{"formula": "orthorhombic BaTm2CuO5", "sg": "Pnma, orthorhombic", "xc": "DFT-r2SCAN", "elastic constant (C11) [GPa]": 261, "elastic constant (C12) [GPa]": 80.8, "elastic constant (C13) [GPa]": 102, "elastic constant (C22) [GPa]": 321, "elastic constant (C23) [GPa]": 70.9, "elastic constant (C33) [GPa]": 206}
{"formula": "hexagonal Ti2TaGaC2", "sg": "P63/mmc, hexagonal", "xc": "DFT-r2SCAN", "permittivity at 633 nm (ε1)": 2.1, "permittivity at 633 nm (ε2)": 22}
{"formula": "orthorhombic SrCu5P2", "sg": "Immm, orthorhombic", "xc": "DFT-r2SCAN", "energy of formation [eV per atom]": -0.36}
{"formula": "La3N2S", "sg": "P-3m1", "xc": "DFT-r2SCAN", "colour CIELAB (L*)": 46, "colour CIELAB (a*)": -8, "colour CIELAB (b*)": -15, "colour CIELAB (C*)": 17}
{"formula": "orthorhombic V12CoSi3", "sg": "Pmmm, orthorhombic", "xc": "DFT-r2SCAN", "elastic constant (C11) [GPa]": 356, "elastic constant (C12) [GPa]": 135, "elastic constant (C13) [GPa]": 138, "elastic constant (C22) [GPa]": 374, "elastic constant (C23) [GPa]": 124, "elastic constant (C33) [GPa]": 384}
{"formula": "tetragonal MnAg3Au4", "sg": "I4/mmm, tetragonal", "xc": "DFT-r2SCAN", "states at the Fermi level [per eV per atom]": 0.28}
{"formula": "Ta5VIr2", "sg": "P-4m2", "xc": "DFT-r2SCAN", "resistivity times mean free path along worst axis [×10⁻¹⁶ Ω m²]": 18.3}
{"formula": "orthorhombic FeF4", "sg": "P212121, orthorhombic", "xc": "r2SCAN+U", "energy above hull [meV/atom]": 39, "density [g/cm³]": 3.56}
{"formula": "rhombohedral Rb2PaIr3O12", "sg": "R-3m, rhombohedral", "xc": "DFT-r2SCAN", "net moment [μB per atom]": 0.03}
{"formula": "triclinic SrMo(PO4)2", "sg": "P-1, triclinic", "xc": "DFT-HSE06", "calculated least direct gap [eV]": 2.49}
{"formula": "orthorhombic MnInF3", "sg": "Ama2, orthorhombic", "xc": "r2SCAN+U", "electrons per atom (filled shells, F 2p)": 5.7, "band centre from the valence band top (filled shells, F 2p) [eV]": -4.91}
{"formula": "C13H9N3O6S4", "sg": "P-1", "xc": "r2SCAN+rVV10 shifted to the HSE06 gap", "calculated onset above band gap [eV]": 0.02, "onset of direct absorption at 10 per μm [eV]": 1.03, "direct absorption at 589 nm [per μm]": 0.00, "efficiency of an ideal solar cell 0.5 μm thick by direct absorption [%]": 15.9}
{"formula": "LaPS4", "sg": "P21/c", "xc": "r2SCAN+rVV10", "electron mass within layers [m_e]": 1.0, "electron density of states mass [m_e]": 1.2, "effective density of conduction states at 300 K [per cm³]": 3.1e+19, "distance to the next conduction band [eV]": 0.12, "hole mass [m_e]": 1.5, "hole mass within layers [m_e]": 1.2}
{"formula": "orthorhombic Ba7Se5S", "sg": "Cmcm, orthorhombic", "xc": "r2SCAN+rVV10", "mean Bader charge (Ba) [e]": 1.30, "mean Bader charge (Se) [e]": -1.48, "mean Bader charge (S) [e]": -1.54}
{"formula": "ScPd5Se", "sg": "P4/mmm", "xc": "DFT-r2SCAN", "resistivity times mean free path along worst axis [×10⁻¹⁶ Ω m²]": 25.0}
{"formula": "La2Au3Al4Ge", "sg": "P-4m2", "xc": "DFT-r2SCAN", "interband ε2 (0.5 eV)": 69, "interband ε2 (0.75 eV)": 47, "interband ε2 (1 eV)": 33, "interband ε2 (1.25 eV)": 17, "interband ε2 (1.5 eV)": 16, "interband ε2 (2 eV)": 18}
{"formula": "triclinic C22H12MnO8", "sg": "P-1, triclinic", "xc": "r2SCAN+rVV10", "gap slope with pressure [meV/GPa]": -195, "calculated gap slope with log volume [eV]": 4.43, "calculated least direct gap slope with log volume [eV]": 4.31, "log moment slope with log volume": 0.00, "hydrostatic bulk modulus [GPa]": 22.8}
{"formula": "tetragonal BaPtSb", "sg": "I41md, tetragonal", "xc": "r2SCAN+rVV10", "quadrupole coupling size (Sb) [MHz]": 140, "highest NQR line (Sb) [MHz]": 41.2}
{"formula": "Ti5Si", "sg": "R32", "xc": "DFT-r2SCAN", "colour CIELAB (L*)": 80, "colour CIELAB (a*)": 2, "colour CIELAB (b*)": -3, "colour CIELAB (C*)": 3}
{"formula": "Pr5Ir4Sn10", "sg": "P4/mbm", "xc": "DFT-r2SCAN", "mean Bader charge (Pr) [e]": 1.50, "mean Bader charge (Ir) [e]": -1.48, "mean Bader charge (Sn) [e]": -0.16}
{"formula": "monoclinic Y5AsTe5", "sg": "C2/m, monoclinic", "xc": "r2SCAN+rVV10", "elastic constant (C11) [GPa]": 110, "elastic constant (C12) [GPa]": 15.8, "elastic constant (C13) [GPa]": 34.1, "elastic constant (C22) [GPa]": 152, "elastic constant (C23) [GPa]": 16.3, "elastic constant (C33) [GPa]": 112}
{"formula": "Ca4LaMg5", "sg": "P4/mmm", "xc": "DFT-r2SCAN", "electrons per atom (filled shells, La 5d)": 2.9, "band centre from the Fermi level (filled shells, La 5d) [eV]": -1.04, "electrons per atom (filled shells, La 4f)": 0.1, "band centre from the Fermi level (filled shells, La 4f) [eV]": -0.55}
{"formula": "triclinic V2Ni13", "sg": "P-1, triclinic", "xc": "DFT-r2SCAN", "plasma frequency [eV]": 2.71, "rms Fermi velocity [×10⁵ m/s]": 1.75, "resistivity times mean free path [×10⁻¹⁶ Ω m²]": 13.8, "lowest plasma frequency [eV]": 2.48, "highest plasma frequency [eV]": 2.89, "resistivity times mean free path along best axis [×10⁻¹⁶ Ω m²]": 12.6}
{"formula": "rhombohedral Y4MgIn2", "sg": "R-3m, rhombohedral", "xc": "DFT-r2SCAN", "net moment [μB per atom]": 0.00}